Calculations on the F dopant at the O site of amorphous In-Zn-O with cation ratio In:Zn = 5:1 (O site, first-shell In at 2.08, 2.13, 2.17 and 2.27 Å in the undefected cell) with HSE06 (relaxed in HSE06) (remark: a learned potential made the glass; not checked against measurements; one site in one model; includes a lasting rearrangement of the glass) yield a reaction energy for filling the oxygen vacancy with ½F2 (charge state 0 → +1, Fermi level at the CBM, negative if favorable) of -4.83 eV and a reaction energy for filling the oxygen vacancy with ½F2 (charge state +2 → +1, Fermi level at the CBM, negative if favorable) of -4.10 eV.

Calculations on the bcc Nb/fcc Rh heterointerface with Nb(110) ∥ Rh(111) as the contact planes (written bottom/top, 9:11 surface unit cells matched, mismatch strain up to 0.3%, each crystal twisted by 5° from the previous one (close-packed rows)) with r2SCAN (remark: this method missed its lab check; an idealized interface; it has moments that may be an artifact) yield a work of adhesion of Rh on Nb of 5.14 J/m^2.

With r2SCAN-D4/SMD//B3LYP-D4, we obtain for the aqueous-phase reaction of OH⁻ with the hydrogen-terminated Si10 cage that cleaves the SiHF-Si bond at an edge site representing the (100) surface (associative pathway, 3 additional explicit waters, etchant concentration 1 mol/L) (remark: this method missed its lab check; rough, as its top isn't a saddle) an overall free-energy barrier ΔG‡ (25 °C, largest climb from the reactants or any earlier minimum) of 39.4 kJ mol⁻¹ and a log10 k (Eyring, per bond, k in s⁻¹, 25 °C, 1 M etchant) of 5.9.

Calculations on the reaction O-H* + Ru(tmm)(CO)3 → O-Ru(CO)3(tmm·H)* (Ru(tmm)(CO)3 = tricarbonyl(trimethylenemethane)ruthenium) at a full inhibitor layer of (dimethylamino)trimethylsilane (bound by SiMe3(NMe2) + H* → SiC3H9* + C2H7N; 2.8 per nm²), less one molecule per cell, on amorphous SiO2 with 4.1 OH/nm² (slab cell with a surface area of 1.45 nm²) with optB88-vdW//r2SCAN+rVV10 (remark: not checked against measurements; one patch of a glass that a learned potential made; the slab has a lower form) yield an ETS − E(separated reactants) of 0.84 eV, an activation barrier relative to the adsorbed state of 1.68 eV, a shift of the transition-state energy by the inhibitor, inhibited less uninhibited surface, each at its best site of 0.94 eV and an energy of the adsorbed products relative to the separated reactants of -0.38 eV.

Calculations on ruthenium on the carbon site in vanadium aluminum carbide V2AlC (space group P63/mmc) with r2SCAN (remark: not checked against measurements) yield a Ru impurity formation energy, referenced to bulk Ru and diamond of 5.75 eV.

With r2SCAN, we obtain for Au_Pd in a-Pd78Cu6Si16 (arithmetic mean over sites) (remark: not checked against measurements; a learned potential made the glass; some hops end in hardly any well; sites were chosen for an easy hop of the host's atom) a vacancy-mediated migration barrier into an adjacent Pd vacancy of 0.25 eV.

Calculations on CCHCH2CHCCCH2CO adsorbed on Ir(111) with r2SCAN+rVV10//rev-vdW-DF2 (remark: the same calculation in rev-vdW-DF2 missed its lab check) yield an energy of formation from CH4(g), H2O(g) and H2(g) of 7.88 eV.

Calculations on a Zn atom (neighbours O at 1.95, 2.07, 2.09 and 2.11 Å; nearest metal Zn at 2.75 Å; 2.35 Å from the defect) at an O vacancy (charge +1; the missing O was bonded to 2 In, 1 Ga and 1 Zn; nearest metals In at 1.9 Å, Zn at 2.3 Å, In at 2.8 Å, Ga at 3.3 Å and Ga at 3.4 Å) in InGaZnO4 quenched into the amorphous state at 270 K ps⁻¹ with LAK on r2SCAN geometries (remark: not checked against measurements; a learned potential made the glass; it may ionize in a larger cell; the isotropic part lacks core polarization; this form is never the stable one in HSE06) yield an isotropic HFCC of ⁶⁷Zn of 36.6 MHz, a ⁶⁷Zn hyperfine principal value (smallest in magnitude) of 33.4 MHz, a ⁶⁷Zn hyperfine coupling Ayy (intermediate-magnitude principal value) of 34.7 MHz and a largest-magnitude ⁶⁷Zn A-tensor principal component of 41.7 MHz.

Calculations on one He atom in organosilicate glass (SiCOH) with two methyl groups to three Si (modelled as Si27C18O45H54) (at one cell's bottleneck, centred 1.88 Å from the nearest atom of the undisturbed glass, closest contact He to H 2.03 Å) with PBE0-D3(BJ) on r2SCAN+rVV10 geometries (remark: not checked against measurements; the glass is a bond-switching model) yield an Ea for permeation (highest transition state on the easiest route through the glass vs. the free gas) of 0.16 eV and a migration barrier from the lowest-energy site to the highest saddle point on the most favorable path through the glass of 0.19 eV.

With HSE06 on r2SCAN geometries, we obtain for an O atom (bonded to 4 In; 3.62 Å from the defect) at interstitial H (charge -1; as a hydroxyl; nearest metals Zn at 2.6 Å, In at 2.7 Å, In at 2.8 Å, Zn at 2.9 Å and In at 3.1 Å) in amorphous ternary oxide containing indium and zinc in a mole ratio of 2 to 1 (remark: such values missed their lab check; a learned potential made the glass; it may ionize in a larger cell; metals trap two of the electrons, and in HSE06 such forms are almost never as stable as charge +1) a ¹⁷O quadrupolar coupling constant C_Q of -1.74 MHz.

With r2SCAN with semicore states, we obtain for an O atom (bonded to 3 Ga at 1.85 to 2.00 Å) (the higher in coupling of 2 such) in a-Ga2O3 (pristine, quenched model 3) (remark: such values missed their lab check; a learned potential made the glass) a ¹⁷O quadrupolar coupling constant C_Q of 5.97 MHz.

Calculations on bis(ethylcyclopentadienyl)ruthenium adsorbed on a full inhibitor layer of acetic acid (bound by AcOH + OH* → C2H3O2* + H2O; 6.7 per nm²) on amorphous HfO2 with 6.7 OH/nm² (slab cell with a surface area of 1.19 nm²) with transition-state theory on r2SCAN+rVV10 (remark: not checked against measurements; one patch of a glass that a learned potential made; with estimated vibrations) yield an Arrhenius Ea for molecular desorption at 250 °C of 0.64 eV, a log10 of the pre-exponential factor for molecular desorption in s⁻¹ at 250 °C of 18.2, a base-10 logarithm of the rate constant for desorption of the intact molecule in s⁻¹ at 150 °C of 10.6, a base-10 logarithm of the rate constant for desorption of the intact molecule in s⁻¹ at 250 °C of 12.1 and a base-10 logarithm of the rate constant for desorption of the intact molecule in s⁻¹ at 350 °C of 13.0.